rMS-RPBEl run on InNaRb2Br4 (P2/m) finished: volume = 40.8 Å³ per atom
r2SCAN run on Cu2LiPSe4 (I-42m) finished: volume = 21.2 Å³ per atom
CHGNet 0.3.0 (machine-learned potential) run on ordered LaAl0.25Ga0.75 (Cm), -1% equibiaxial strain in (001) (remark: doubtful: it relaxed to a cell whose proportions differ from the given one's by over 8%) finished: volume = 28.2 Å³ per atom
MACE-MPA-0 (machine-learned potential) run on Cs2TeBr3Cl3 (Cm) finished: volume = 38.2 Å³ per atom